Simulation summary

formula; case; functional; remark; electron barrier change ΔΦ_n upon polarization switching (away from the electrode minus toward it) [eV]
FE Hf₀.₅Zr₀.₅O₂(111) (Pca2_1) between (111)-oriented platinum plates with no voltage across them; 8 cation planes thick, ordered alloy, fcc Pt strained to fit the film, abrupt single-domain model, polarization counted from cubic fluorite; LDA on r²SCAN+rVV10 geometries; "the same calculation in r2SCAN+rVV10 missed its lab check; an electrode reconstructed; includes any change in the interface's bonding"; 0.03